Simulation summary

crystal & space group & case & experiment & theory & remark & ionisation energy [eV] \\
\hline
orthorhombic CaFe3O5(001) & Cmcm & terminated by O over Fe, from the bulk band edges & - & DFT-HSE06 & - & 5.6 \\
trigonal F3Y(0001) & P-3c1 & terminated by 3 F over F, from the bulk band edges & - & DFT-HSE06 & - & 10.6 \\
rhombohedral HfNb3O6(10-11) & R-3 & terminated by O over O and HfNb, from the bulk band edges & - & DFT-r2SCAN & - & 4.3 \\
monoclinic CN6Si4Y2(011) & P2_1/c & terminated by Y (out of YN) over N (out of YN) and SiC, from the bulk band edges & - & DFT-r2SCAN & - & 4.4 \\
triclinic C2H20CuLi2N6O22P6(10-1) & P-1 & terminated by O (out of HNO2) over O (out of HP2O3), H (out of HO), H, O (out of HO), H, HP2O2 (out of HP2O3), HNO (out of HNO2) and O, from the bulk band edges & - & DFT-HSE06 & - & 7.5 \\
orthorhombic BaCoNd2O5(011) & Immm & terminated by a half layer of Ba over O, from the bulk band edges & - & r2SCAN+U & 4f levels left out & 2.9 \\
orthorhombic La4O4Se3(100) & Amm2 & terminated by a half layer of LaOSe over LaO, from the bulk band edges & - & DFT-r2SCAN & - & 4.7 \\
orthorhombic Cu2S2Se2SiZn(113) & Fmm2 & terminated by Se over Si, from the bulk band edges & - & DFT-HSE06 & - & 5.6 \\
Al2SiO5 & Pnnm & (110) surface, ending in 2 O over half a plane of Al2Si2O2 and O, from the bulk band edges & - & DFT-r2SCAN & - & 9.6 \\
CuAlTeS & Cc & (010) surface, ending in Al over TeS, from the bulk band edges & - & DFT-HSE06 & - & 5.7 \\
Ag2F7GaNi weberite(001) & - & terminated by 4 F over Ag2Ga2, from the bulk band edges & - & DFT-HSE06 & - & 7.4 \\
rhombohedral AlPSZn(11-20) & R3m & terminated by AlPSZn over AlPSZn, from the bulk band edges & - & DFT-r2SCAN & - & 6.0 \\
monoclinic CdMgTe2(10-1) & Pm & terminated by a half layer of Cd over Te, from the bulk band edges & - & DFT-HSE06 & - & 5.4 \\
monoclinic CoFS(001) & P2/m & terminated by a half layer of F over a half layer of Co, a half layer of F and S, from the bulk band edges & - & DFT-HSE06 & - & 6.6 \\
orthorhombic AlF4Na(001) & Cmcm & terminated by a half layer of F over NaAlF, from the bulk band edges & - & DFT-r2SCAN & - & 9.8 \\
triclinic B2ClLaO4(001) & P-1 & terminated by Cl over La, from the bulk band edges & - & DFT-r2SCAN & - & 8.3 \\
monoclinic H4O4P2Sr(100) & C2/c & terminated by 2 H over P, from the bulk band edges & - & DFT-HSE06 & - & 6.9 \\
monoclinic Ag2CdSe2SiTe2(001) & C2 & terminated by a half layer of Cd over Te, from the bulk band edges & - & DFT-HSE06 & - & 5.7 \\
orthorhombic MgO4S(100) & Pnma & terminated by O over S and 3 O, from the bulk band edges & - & DFT-HSE06 & - & 11.3 \\
Zn2Si2SbAs3 & C2 & (11-1) surface, ending in ZnSiSbAs over ZnAs, from the bulk band edges & - & DFT-r2SCAN & - & 5.0 \\
wurtzite CdS & P63mc & (10-10) surface, ending in CdS over CdS, from the bulk band edges & CdS (P63mc): ionisation energy = 7.21 eV & r2SCAN+rVV10 & - & 6.3 \\
hübnerite (MnO4W) & - & (010)-oriented surface, terminated by 2 O over Mn, from the bulk band edges & - & r2SCAN+U & - & 6.0 \\
BiScO4 & Cmmm & (010) surface, ending in O over BiScO2, from the bulk band edges & - & DFT-HSE06 & - & 8.6 \\
monoclinic H7N2O5PV(001) & P2_1 & terminated by H over H, N and H, from the bulk band edges & - & DFT-HSE06 & - & 4.8 \\